Calculations on CCCHCHO adsorbed on the Rh(100) surface with r2SCAN+rVV10//rev-vdW-DF2 (remark: the same calculation in rev-vdW-DF2 missed its lab check) yield a ΔE_f (vs. CH₄(g), H₂O(g), H₂(g)) of 4.61 eV.
With optB88-vdW//rev-vdW-DF2, we obtain for atomic H adsorbed on Ru(10-15) precovered with 3.0 tmm per nm² (1.35 nm² cell, tmm: trimethylenemethane) (remark: the same calculation in rev-vdW-DF2 missed its lab check on clean surfaces; the search may have missed a lower arrangement of the layer) a reaction energy of formation from gaseous H₂ of -0.46 eV and a ΔΔE_ads vs. clean surface (positive = weaker binding) of 0.15 eV.
With r2SCAN, we obtain for C on Si's site near the interface of nitrided SiO2 on the polar faces of 4H-SiC (6.4 Å into the 4H-SiC from interface 2, the C face, (000-1), of 4H-SiC against nitrided SiO2, at a site bonded to 4 C, Fermi level at the VBM of 4H-SiC, against graphite and Si) (remark: one site in one model; not checked against measurements) a formation energy of the 0 charge state of 3.89 eV.